Simulation summary

## HfSnGeSiO8 [Imm2]
MACE-MPA-0 (machine-learned potential) results
remark: doubtful: the cell and its end members may not have kept one structure
energy of mixing ΔE_mix (reference states: Sn2GeSiO8 and Hf2GeSiO8, both in space group Imm2): 4.143 meV atom⁻¹